DFT results

PBEsol+SOC predicts that Mn-site Cd (Cd(Mn)) in AlB2-type MnB2 (1 in 8) has an electronic density of states near the Fermi level (within about 0.4 eV) of 0.342 states/eV per atom, a net μ_spin per cell of 3.488 μ_B, a largest on-site spin moment of 2.750 μ_B and a maximum absolute site-resolved orbital moment m_orb of 0.011 μ_B.
vdW-DF-C09 predicts that Ba-site La (La(Ba)) in Ba2TiRuO6 in Cmmm, no. 65 (1 in 6) has an electronic density of states near the Fermi level (within about 0.4 eV) of 0.367 states/eV per atom, a spin polarization near EF of -9.05 %, a net μ_spin per cell of 2.649 μ_B and a largest on-site spin moment of 0.617 μ_B.
GGA-PBEsol predicts that Sb substituting for Bi in LaNiBi in P63/mmc (1 in 12) has an electronic density of states near the Fermi level (within about 0.4 eV) of 0.555 states/eV per atom.
MS0 predicts that a neutral Ti monovacancy (V(Ti)) (site 2 of 2) in Ti8AlC4 in I4/m, no. 87 (26-atom cell) has an electronic density of states near the Fermi level (within about 0.4 eV) of 0.594 states/eV per atom.
r²SCAN gives S-site P (P(S)) (next to 2 Nb and 1 W) in a sheet of NbWS2Te2 (1 in 12) (remark: doubtful: the cells may differ in a second way, such as a distortion that only some of them made, so their differences needn't come from the stated change) an electronic density of states near the Fermi level (within about 0.4 eV) of 0.453 states/eV per atom.
GGA-PBEsol predicts that Zr substituting for Ta (site 1 of 2) in HfTi2TaN4 in P3m1 (16.7% Zr) has an electronic density of states near the Fermi level (within about 0.4 eV) of 0.359 states/eV per atom.
LDA predicts that a neutral S interstitial (S(i)) in Nb2CuCS2 in P3m1, no. 156 (24-atom cell) has an electronic density of states near the Fermi level (within about 0.4 eV) of 0.267 states/eV per atom.
HSE06 gives Zr-site Hf (Hf(Zr)) in YZrMo4 in F-43m, no. 216 (1 in 4) an electronic density of states near the Fermi level (within about 0.4 eV) of 0.722 states/eV per atom.
HSE06 gives a neutral Ga monovacancy (V(Ga)) (site 3 of 5) in Ba2Ga7Sn in P-4m2, no. 115 (30-atom cell) an electronic density of states near the Fermi level (within about 0.4 eV) of 0.267 states/eV per atom.
AM05 predicts that a neutral Sb monovacancy (V(Sb)) in BaCaSb in P4/nmm, no. 129 (24-atom cell) has an electronic density of states near the Fermi level (within about 0.4 eV) of 1.212 states/eV per atom.
GGA-PBEsol gives Eu2O2S in P-3m1 an electronic density of states near the Fermi level (within about 0.4 eV) of 2.014 states/eV per atom, a spin polarization near EF of 99.83 % and a largest on-site spin moment of 6.099 μ_B.
GGA-PBEsol gives BaPt3Ni2 in P6/mmm an electronic density of states near the Fermi level (within about 0.4 eV) of 1.040 states/eV per atom.